Computed values

When Mg2Cu2GeSi in P4/nmm, tetragonal is calculated with DFT (r2SCAN), the phonon contribution to the resistivity at T = 300 K along the best-conducting axis is 6.96 uOhm cm, the maximum-to-minimum directional resistivity ratio is 1.95, the Ziman resistivity ρe-ph at T = 77 K (r²SCAN) is 1.12 uOhm cm, the phonon-limited (1/ρ)(dρ/dT) at T = 300 K from r2SCAN is 0.376 % per K, the electron transport lifetime τtr at 300 K (Drude model, r2SCAN) is 16.2 fs and the Drude plasma frequency calculated with r2SCAN is 6.03 eV. When Re2Ga3Ge in P4mm, tetragonal is calculated with DFT (PBE), the ΔHf is 0.04 eV atom⁻¹.